Simulation summary

r2SCAN+rVV10 gives an AlN(10-10) slab with 3.2 HCl per nm² adsorbed on its originally bare surface (lateral cell area of 0.93 nm²) (remark: from a provisional projection) a mean ICOHP of the intact back bonds to Al before the modification (surface N bonded to 1 H of the added atoms) of -6.81 eV and a mean ICOHP of the intact back bonds to Al after the modification (surface N bonded to 1 H of the added atoms) of -5.50 eV. r2SCAN+rVV10 gives initially bare Al(110), after adsorbing 4.4 H per nm² (0.90 nm² cell) (remark: a rebuilt layer, which a real surface needn't reach; from a provisional projection) a mean ICOHP of the intact back bonds to Al before the modification (lifted surface Al bonded to 4 H of the added atoms) of -2.68 eV and a mean ICOHP of the intact back bonds to Al after the modification (lifted surface Al bonded to 4 H of the added atoms) of -2.12 eV. r2SCAN+rVV10 gives initially unpassivated NiAl(110) with iodine adsorbed to an areal density of 4.3 atoms/nm² (lateral cell area of 0.92 nm²) (remark: from a provisional projection) a mean ICOHP of the intact back bonds to Al before the modification (surface Ni bonded to 1 I of the added atoms) of -1.56 eV and a mean ICOHP of the intact back bonds to Al after the modification (surface Ni bonded to 1 I of the added atoms) of -1.44 eV. r2SCAN+rVV10 gives α-Al2O3(0001) (initially bare) at a coverage of 7.3 HF/nm² (lateral cell area of 1.37 nm²) (remark: a rebuilt layer, which a real surface needn't reach; from a provisional projection) a mean ICOHP of the intact back bonds to Al before the modification (lifted surface O bonded to 2 H of the added atoms) of -6.94 eV and a mean ICOHP of the intact back bonds to Al after the modification (lifted surface O bonded to 2 H of the added atoms) of -4.90 eV. r2SCAN+rVV10 gives initially bare RuAl(110), after adsorbing 4.0 I per nm² (1.00 nm² cell) (remark: from a provisional projection; r2SCAN+rVV10's magnetism here may be an artefact) a mean ICOHP of the intact back bonds to Al before the modification (surface Ru bonded to 1 I of the added atoms) of -1.94 eV and a mean ICOHP of the intact back bonds to Al after the modification (surface Ru bonded to 1 I of the added atoms) of -1.85 eV.